Calculated properties

## a free-standing (100) film of 6 cation layers cut from antipolar orthorhombic (Pbca) ZrO2, indexed on a 10.1 × 5.3 × 5.1 Å cell, with 2 × (O added as a peroxide) on each face per 27 Å² cell
HSE06 on r²SCAN+rVV10 geometries results
remark: not checked against measurements; the k-mesh can miss a band edge
ionisation energy (mean of both faces): 8.77 eV
χ (mean of both faces): 4.82 eV
calculated band gap (counting any surface states): 3.95 eV

## polar o-phase (Pca21) HfO₂ (010) film with 4 layers of metal ions and vacuum on both sides, polar axis along c, clean surfaces
r²SCAN+rVV10 results
remark: the same calculation in HSE06 missed its lab check; it may have no barrier to the lower form; only metastable; the k-mesh can miss a band edge
IE from the bulk valence band edge (two-face mean): 7.85 eV